Within HSE, chlorine at the oxygen position next to scandium at the zirconium position in monoclinic ZrO2 (space group P2_1/c) (charge -1, spin 1/2, on the O site with 3 Zr at a mean 2.09 Å, about C1 symmetry, nucleus: Zr with 7 O at 2.03 to 2.30 Å, 4.0 Å from the atom with the most spin) (remark: hardly checked against measurements for such a metal; much of the isotropic part may be the PAW potential's error; the isotropic part is numerically unsure by about 3 MHz; the orbital term is left out, and may be large; the isotropic part lacks core polarization) is found to have a smallest-magnitude principal value of the ⁹¹Zr hyperfine tensor of 4.04 MHz, a ⁹¹Zr principal hyperfine coupling constant of intermediate magnitude of 4.25 MHz and an A(⁹¹Zr) principal value (largest in magnitude) of 6.49 MHz. the reaction Ti(N(CH3)2)2Cl2(g) + 3/2 N2H4(g) → TiN(s) + 2 CH3NCH2(g) + 2 HCl(g) + 2 NH3(g) was studied in optB88-vdW//rev-vdW-DF2 (remark: this method missed its lab check, putting depositions too far uphill), where its electronic energy change of the reaction, ΔE equals 0.44 eV, its ΔG_rxn (200 °C, each gas at 1 bar) equals -2.25 eV, its ΔG_rxn (300 °C, each gas at 1 bar) equals -2.72 eV and its ΔG_rxn (400 °C, each gas at 1 bar) equals -3.18 eV. Within DD-PBE0 on HSE06 geometries, fluorine at the oxygen position next to zirconium at the aluminum position in alpha-Al2O3 (charge +1, spin 1/2, about C1 symmetry, nucleus: Zr with 5 O at 1.99 to 2.16 Å and 1 F at 2.12 Å, part of the defect and with the most spin) (remark: hardly checked against measurements for such a metal; the orbital term is left out, and may be large; the isotropic part lacks core polarization) is found to have an axial hyperfine parameter b of ⁹¹Zr (defined by A∥ = a + 2b) of 25.4 MHz. *Al(CH3CH(CH2)CH3)3Cl → *Al(CH3CH(CH2)CH3)2Cl + *CH3CH(CH2)CH3 on Ni2Al3(10-11) (Al-terminated) was studied in r2SCAN+rVV10//rev-vdW-DF2 (remark: this method puts whole depositions too far uphill), where its reaction energy E_rxn, non-interacting separate adsorbates equals -0.87 eV. Al on C's site next to interstitial C in C (space group Fd-3m) (charge -2, Cs symmetry, local vibrational mode: the 3rd highest of 5 found about its light atoms, mostly of atoms other than the defect's C) was studied in PBEsol at r2SCAN's lattice (remark: the defect has a further local mode, which wasn't calculated), where its ν_harm equals 1485 cm-1. A Se atom (in C5H14OSbSeSi; bonded to Si and Sb) of the adsorbed product of the step O-Sb(OEt)2* + Se(SiMe3)2 → O-Sb(OEt)(Se(SiMe3))* + SiMe3(OEt) (earlier: Sb(OEt)3 binds at O-H and loses OEt as EtOH) on α-cristobalite SiO2(101) slab with single (Q3) silanols at a coverage of 4.9 nm⁻² (θ = 0.61 nm⁻²) was studied in PBEsol ΔSCF on r2SCAN+rVV10 geometries (remark: not checked against measurements; the product may have lower forms; less sure, as electrons probably drifted into a level that the hole pulls down), where its core-level Se 3d5/2 binding-energy shift (relative to Se bonded to 2 Si in gaseous Se(SiMe3)2) equals -0.01 eV. the SiH2(SiH3)-H + CH3COOOH + HF reaction in water oxidizing the Si-H bond (silicon cluster model) (concerted oxidation pathway, 3 extra explicit waters, 1 mol L⁻¹ pre-associated etchant) was studied in ωB97M-V/SMD//B3LYP-D4 (remark: this method missed its lab check), where its ΔG‡(25 °C, largest rise from reactants or any earlier minimum) equals 139.4 kJ mol⁻¹ and its log10 of the reaction rate per bond in 1/s from the Eyring equation at 25 °C with the preassociated etchant complex at 1 M equals -11.6. Within RPBE on r2SCAN geometries, Rh on Si's site in RuSi (space group Pm-3m) (rich limits set by the pure elements or spontaneous vacancies, ignoring other compounds) (remark: not checked against measurements) is found to have a heat of solution of bulk rhodium at the Ru-rich limit of 1.49 eV and a heat of solution of bulk rhodium at the Si-rich limit of 1.96 eV. Within HSE06-D3(BJ)//r2SCAN+rVV10 with a ωB97M-V cluster correction, the etch step (*N)2(*NH)SiCl + HF(g) + H2O(g) → (*N)2(*NH)SiF + HCl(g) + H2O(g) (HF replacing Cl, with H2O as the proton's relay) on (0001) face of beta-Si3N4 carrying 6.0 NH2 and 6.0 NH groups per square nanometer (simulation cell of 1.50 nm²) (remark: r2SCAN+rVV10 missed its lab check on barriers; a higher saddle may lie on the way) is found to have an energy barrier from the adsorbed reactants to the transition state of 2.07 eV. Within r2SCAN+rVV10, a free-standing Hf0.5Zr0.5O2 slab (parent phase: monoclinic P21/c, orientation: (-111), cation layers: 6) (Hf and Zr in alternate planes, 2×1 cell, bare, doped with 1 Si for Hf per 88 Å² cell, dopants in the middle layers) (remark: not checked against measurements; the k-mesh can miss a band edge) is found to have an ionisation energy on the higher-vacuum-level side of 6.83 eV, an ionisation energy I measured to the lower of the slab's two vacuum levels of 6.63 eV, an electron affinity Eea of the termination with the higher vacuum energy of 3.06 eV, an electron affinity (EA) on the lower-vacuum-level side of 2.86 eV and a calculated VBM–CBM gap (counting any surface states) of 3.8 eV. ZB AlN containing 8.33% gallium and 8.33% yttrium (cation basis) (zero pressure, one Al40Ga4Y4N48 SQS) was studied in r2SCAN+rVV10, where its mean Bader net atomic charge on aluminum equals 2.49 e, its mean Bader net atomic charge on yttrium equals 1.95 e, its mean Bader net atomic charge on gallium equals 1.60 e and its mean Bader net atomic charge on nitrogen equals -2.37 e. Within r2SCAN ΔSCF on r2SCAN+rVV10 geometries, a surface Hf atom (bonded to 5 O and N, and to Cl of the adsorbate; 1.3 Å below the adsorbate-free surface's top heavy atom) beside intact adsorbed Cl2 on aminated m-HfO2(001) (3.8 μ-NH2 nm⁻², 3.8 μ-OH nm⁻²) (θ = 0.95 nm⁻²) (remark: its lab check passed, but had no case like this; the surface is metastable, as it has a lower form; its calibration, in a metal, may not carry over; at best metastable, as a reacted form is lower; a bond of the surface opens; less sure for a transition metal in a compound) is found to have a Hf 4f7/2 binding energy (referenced to the vacuum level of the adsorbate-free surface, calibrated to one measured line) of 20.68 eV. An ordered alloy with Au substituting for 1 of 16 Mo atoms in Mo (space group Im-3m) (neutral Mo15Au supercell, space group Pm-3m) was studied in GGA-PBEsol, where its mean lattice parameter ⟨a⟩ (host-cell basis) equals 3.138 Å. Within r²SCAN, substitutional H on the N site at a mixed-type threading dislocation with b = a + c in AlN (space group P6_3mc) (1/3⟨11-23⟩ dislocation on (1-100), line parallel to [0001], energetically preferred core among those found, defect–defect distance along the line 10.0 Å) (remark: this method missed its lab check in Si; the core shifts or is rebuilt, so it depends on the defects' spacing; may not be converged with the cell's size) is found to have a binding energy to the dislocation in charge state +2 (positive = attractive) of 3.61 eV, a binding energy to the dislocation in charge state +1 (positive = attractive) of 3.45 eV, a binding energy to the dislocation in charge state 0 (positive = attractive) of 3.84 eV, a binding energy to the dislocation in charge state -1 (positive = attractive) of 4.88 eV and a binding energy to the dislocation in charge state -2 (positive = attractive) of 6.53 eV. Within rev-vdW-DF2, H-precovered Ru(0001) (11.8 H per nm²) with adsorbed RuCl4 (in-plane cell area 1.02 nm²) is found to have a shortest ruthenium-ruthenium bond from adsorbate to surface of 2.34 Å, a nearest surface Ru distance from adsorbate Cl of 2.58 Å and a largest Ru-Cl bond length inside the adsorbate of 2.37 Å. Chromium at the titanium position in rutile TiO2 (total magnetization (μB): 0 for q = +2, 1 for q = +1) was studied in HISS (remark: a lower electronic state was found; depends on the cell's size; the host also self-traps holes; such barriers missed their lab check, and real ones can be far lower), where its Eb,p (classical, CC diagram, q = +1 before capture) equals 0.20 eV and its ΔEb for h⁺ capture (Marcus), initial charge state +1 equals 0.16 eV. Within r²SCAN, a Ga atom (bonded to 6 O; 2.66 Å from the defect) at interstitial H (charge -1; as a hydroxyl; nearest metals Ga at 2.3 Å, Ga at 2.5 Å, Ga at 2.5 Å, Ga at 2.6 Å and Ga at 2.7 Å) in a-InGaZnO (In:Ga:Zn = 1:4:1) (remark: such values missed their lab check; a learned potential made the glass; it may ionize in a larger cell; metals trap two of the electrons, and in HSE06 such forms are almost never as stable as charge +1) is found to have a nuclear quadrupole coupling constant C_Q of ⁷¹Ga of 14.1 MHz and an asymmetry ηQ of the quadrupole coupling tensor of 0.85. an As vacancy near the interface of Al2O3 on In0.5Ga0.5As(110) (0.6 Å into the In0.5Ga0.5As from interface 1, the upper (110) face of In0.5Ga0.5As against Al2O3, at a site bonded to 1 Al + 2 Ga + 1 In, Fermi level at the VBM of In0.5Ga0.5As, against grey As) was studied in HISS (remark: one site in one model; includes a wider rearrangement of the stack; not converged with the cell's size; not checked against measurements), where its formation energy of the defect with charge q = -1 equals 1.56 eV. The band of the antisymmetric Hf-O stretch of O bonded to Hf and three La (mixed with the antisymmetric La-O stretch of O bonded to Hf and three La; one mode per cell) at the reacting site after the step O-H* + O-HfCl3* → (O)2HfCl2* + HCl (earlier: HfCl4 binds at O-H and loses Cl as HCl) on hydroxylated hexagonal La2O3(0001) at a coverage of 10.0 OH per nm² (in-plane cell area of 1.2 nm²) was studied in GGA-PBEsol (remark: one of several forms of this termination; the product may have lower forms), where its d_avg of the bonds involved in the stretching mode equals 2.031 Å. Within r2SCAN on HSE06 geometries, beryllium at the silicon position next to beryllium at the silicon position in 4H-SiC (4H polytype, charge -1, spin 1/2, on the hexagonal site of Si and the hexagonal site of Si, about C1 symmetry, nucleus: Si with 4 C at 1.84 to 1.93 Å, 1.87 Å from the atom with the most spin) is found to have a Voronoi spin population of the atom of 0.002 electrons. An O atom (neighbours Ga at 1.86 Å (which has 4 O), Zn at 1.95 Å (4 O), Zn at 1.97 Å (4 O), Zn at 2.20 Å (4 O)) in Ga-Zn-O in the amorphous phase (Ga:Zn at. ratio 1:2) (defect-free quenched configuration #2, spectral broadening 1 eV, measured ZnO peak used as the energy calibration standard) was studied in LAK with a full core hole on r2SCAN geometries (remark: not checked against measurements; a learned potential made the glass), where its O K-edge XAS peak cross-section (1st of 3 peaks) equals 1.12 Mb, its X-ray absorption cross-section σ at the 2nd of 3 O K-edge peaks equals 0.92 Mb and its absolute height of the 3rd of 3 oxygen K-edge absorption peaks equals 0.62 Mb. Within GGA-PBEsol, orthorhombic antipolar ZrO2 (space group No. 61, Pbca) containing yttrium on 12.5% of its cation sites and charge-balancing oxygen vacancies on 3.12% of its O sites (Zr28Y4O62 SQS supercell, one configuration, matched to the polar phase's (111) plane at +2% biaxial strain, own lowest-energy orientation) (remark: not checked against measurements) is found to have a calculated VBM–CBM gap (counting any defect levels) of 3.7 eV. Strontium at the hafnium position next to hydrogen at an interstitial site in ordered Hf0.5Zr0.5O2 (space group Pc) (polar orthorhombic phase, Hf and Zr in alternate (001) planes, charge -1, atom: O with 1 H at 0.97 Å, 1 Hf at 2.10 Å, 1 Zr at 2.26 Å and 1 Sr at 2.43 Å, 1.0 Å from the defect) was studied in r²SCAN, where its QTAIM atomic charge of O in the ground state equals -1.36 e and its O Bader charge variation ΔQ with respect to the perfect lattice equals -0.04 e. The reaction Si-O + H2S → Si-SH + H-O of one molecule with one Si-O bond in organosilicate glass (SiCOH) with one methyl group to each Si (modelled as Si22C22O33H66) (at one 1.64 Å bond picked for a low transition state, with the attacked Si bonded to 3 O and 1 C, and the leaving O to 2 Si at an angle of 127° to the bond) was studied in transition-state theory on r2SCAN+rVV10 (remark: not checked against measurements; the glass is a bond-switching model; rough, as the saddle's unstable mode wasn't resolved; no tunnelling or back reaction), where its decadic logarithm of the kinetic prefactor in s⁻¹ with the zero-point vibrational term at 900 °C equals 10.5.